Calculated properties

orthorhombic AlNbF8 (space group Amm2, #38) / TASK / theoretical band gap Eg: 5.49 eV
zinc-blende Si0.5Sn0.5, +0.75% (111) biaxial strain / DFT-PBEsol / lowest ω_opt(Γ) (< 0 if imaginary): 339.3 cm^-1
tetragonal beta-bismuth sesquioxide, +1% (001) biaxial strain / WC / mh* (harmonic average over directions): 1.878 m₀
tetragonal KIn3P2Te2 (space group P-4m2, #115) / N12 / ΔEf: -0.31 eV per atom
ScRhAuSn (space group I-4m2) / LDA (VWN) / theoretical band gap Eg: 0.00 eV
Mo2S2SeTe (space group P3m1), -2% biaxial strain in the (0001) plane / rev-vdW-DF2 / lowest ω_opt(Γ) (< 0 if imaginary): 29.74 cm^-1
tetragonal HfCuGeSi (space group P4/nmm, #129) / hybrid DFT (HSE06) / DOS within ~0.2 eV of EF: 0.282 states/eV per atom
tetragonal CaAg2O4 (space group I4_1/a, #88) / hybrid DFT (HSE06) / theoretical minimum direct band gap: 2.556 eV
rhombohedral InB4N2Sb3 (space group R3m, #160) / PET-OMat-S (machine-learned potential) (remark: doubtful: it includes the strain energy of another functional's geometry) / ΔEf: 0.63 eV per atom
cubic Sr2WInO6 (space group Fm-3m, #225) / DFT (r2SCAN) / crystallographic density Dx: 6.993 g/cm^3 / nearest-neighbor distance averaged over all atoms: 2.160 angstrom / lattice constant a: 8.150 angstrom / average distance from the Sr site to its 12 nearest neighbors: 2.882 angstrom
orthorhombic Ta2NbW5 (space group Cmmm, #65) / MS2 (remark: doubtful: it includes the strain energy of another functional's geometry) / configurational energy (I4/mmm ordering taken as zero): 6.530 meV per atom
orthorhombic Zr2NiPt (space group Pmc2_1, #26) / optB88-vdW (remark: doubtful: it includes the strain energy of another functional's geometry) / ΔEf: -0.81 eV per atom
MnP-type MoAs (space group Pnma), -1% biaxial strain in the (001) plane / hybrid DFT (HSE06) / DOS within ~0.2 eV of EF: 0.334 states/eV per atom / energy relative to the unstrained structure: 2.928 meV per atom / mean biaxial stress (tension positive): -2.950 GPa
triclinic C17H10N5O8Se4 (space group P-1, #2), with the lattice vectors of C17H10N5O8S4 / r2SCAN+D3(BJ) / mh* (harmonic average over directions): 1.903 m₀
tetragonal CdIn8 (space group I4/mmm, #139) / AM05 / theoretical band gap Eg: 0.00 eV
cubic TiCo7 (space group Fm-3m, #225), -1.5% (001) biaxial strain / DFT (LDA) / DOS within ~0.2 eV of EF: 1.308 states/eV per atom / spin polarization near EF: -29.62 % / largest on-site spin moment: 1.279 Bohr magnetons / energy relative to the unstrained structure: 4.635 meV per atom / mean biaxial stress (tension positive): -4.638 GPa
SrLiSb (space group P63/mmc) / DFT-PBEsol (remark: without LO-TO splitting) / maximum zone-center phonon frequency (no LO-TO splitting): 372 cm^-1
B5PAs3Sb (space group R3m), +0.5% biaxial strain in the (0001) plane / GFN1-xTB (tight binding) / mh* (harmonic average over directions): 0.198 m₀
monoclinic C5H13Cl3N2Zn (space group P2_1, #4), P = 8 GPa / r2SCAN+D3(BJ) / mh* (harmonic average over directions): 2.026 m₀
orthorhombic Hf3NbN4 (space group Fmmm, #69) / DFT-PBEsol / DOS within ~0.4 eV of EF: 0.312 states/eV per atom / configurational energy (Pmmm ordering taken as zero): -5.486 meV per atom
trigonal In3Y4BN8 (space group P3m1, #156), P = 2.5 GPa / hybrid DFT (HSE06) / theoretical minimum direct band gap: 1.123 eV
trigonal PdAuIn2 (space group P-3m1, #164) / TM / atomic volume: 20.9 Å3/atom
monoclinic Ge6Se5Te (space group C2/m, #12), P = 8 GPa / DFT-PBEsol / atomic volume: 20.0 Å3/atom
cubic TiMnIrGe (space group F-43m, #216) / DFT (LDA) / lowest ω_opt(Γ) (< 0 if imaginary): 206.1 cm^-1
rhombohedral ordered HgS0.2Se0.2Te0.6 (space group R3m, #160) / DFT (r2SCAN) / atomic volume: 32.5 Å3/atom
cubic Cs2LiFeC6N6 (space group Fm-3m, #225) / PBEsol+SOC / DOS within ~0.4 eV of EF: 0.260 states/eV per atom / largest on-site spin moment: 0.865 Bohr magnetons / maximum on-site orbital magnetic moment (absolute value): 0.100 Bohr magnetons
VMo3Se7Te (space group P3m1) / rev-vdW-DF2 / DOS within ~0.4 eV of EF: 0.261 states/eV per atom / spin polarization near EF: -12.75 % / largest on-site spin moment: 0.811 Bohr magnetons
tetragonal Pt2Ni3Al5 (space group P4/mmm, #123) / MACE-MPA-0 (machine-learned potential) / atomic volume: 13.0 Å3/atom
tetragonal CuNi5Al2 (space group I4/mmm, #139) / hybrid DFT (HSE06) / ΔEf: -0.38 eV per atom
tetragonal Mn5Ir4 (space group I4/mmm, #139), P = 3 GPa / HSE12s (remark: not the ground state) / net spin moment: 2.33 Bohr magnetons per atom
MgZrTe2 (space group P63/mmc), at 0.5 GPa / DFT (LDA) (remark: doubtful: the gap is so narrow that the bands may be inverted) / conduction-band effective mass: 0.57 m₀
L10-ordered MnGa, +3% [110] uniaxial strain, lateral dimensions fixed / DFT (LDA) (remark: not the ground state) / net spin moment: 0.00 Bohr magnetons per atom